Simulation summary

DFT (r2SCAN) run on a-In0.1429Ga0.1429Zn0.1429O0.5714, Re-for-In substitution, site-averaged, E_F at VBM, referenced to hcp Re and tetragonal In (remark: the same calculation in HSE06 failed its lab check; a learned potential made the glass) finished: formation energy (charge +3) = -2.40 eV, formation energy (charge +2) = -1.35 eV, formation energy (charge +1) = 0.42 eV
r²SCAN+rVV10 run on amorphous Ga2O3-doped SnO2 (11.1 mol% Ga2O3) (remark: a learned potential made the glass; this method failed its lab check; its conductivities tend to be low) finished: Allen-Feldman thermal conductivity (100 K) = 0.444 W/(m K), Allen-Feldman thermal conductivity (150 K) = 0.603 W/(m K), Allen-Feldman thermal conductivity (200 K) = 0.715 W/(m K), Allen-Feldman thermal conductivity (250 K) = 0.794 W/(m K), Allen-Feldman thermal conductivity (400 K) = 0.920 W/(m K), Allen-Feldman thermal conductivity (500 K) = 0.958 W/(m K)